HSE06-D3(BJ)//r2SCAN+rVV10 gives the etch reaction NiCl2(s) + 2 CNCH3(g) → NiCl2(CNCH3)2(g) of crystalline NiCl2 in R-3m (remark: only r2SCAN+rVV10 has a lab check's verdict; another spin state is close in energy) an overall ΔE per removed atom of 0.17 eV.